Simulation summary

Crystal; Symmetry; Case; Method; Remark; Work function [eV]
Ni₃FeB₄; #38; (010) face, 5.7 Å slab; GGA-PBEsol; -; 5.00
NiPtSi₂; #99; (110) face, 9.2 Å slab; LDA; -; 5.08
MoTaN₂; #164; (10-10) face, 7.5 Å slab; GGA-PBEsol; -; 4.47
InGa2As3; Imm2; (010) surface, 6.1 Å film; LDA; -; 5.17
Zr3Si2; P4/mbm; (100) surface, 3.6 Å film; GGA-PBE; -; 3.63
TaTiSiGe; #31; (100) face, 3.5 Å slab; GGA-PBE; -; 4.04
Ru₂NbTi; #123; (110) face, 4.3 Å slab; RPBE; -; 3.88
Mo₂Nb; #164; (10-10) face, 15.5 Å slab; GGA-PBEsol; -; 4.07
ScAg2; I4/mmm; (110) surface, 12.6 Å film; vdW-DF-cx; -; 3.75
WSiC₂; #156; (11-20) face, 9.3 Å slab; GGA-PBE; -; 4.53
V2N; I41/amd; (110) surface, 5.6 Å film; vdW-DF2; -; 3.46
ordered NiSe₀.₅S₀.₅; #187; (11-20) face, 7.1 Å slab; GGA-PBE; -; 4.84
PdTa₂S₆; #12; 2D sheet, layer number N = 1; LDA; -; 5.83
Te; -; (10-11) slab, thickness ≈ 15 Å, S substituted for the outermost Te; GGA-PBEsol; -; 5.96
TlNi₂Se₂; #139; (101) face, 11.0 Å slab; r2SCAN+rVV10; -; 4.97
AlCrTiC; #164; (10-10) face, 7.7 Å slab; r²SCAN; doubtful; 3.89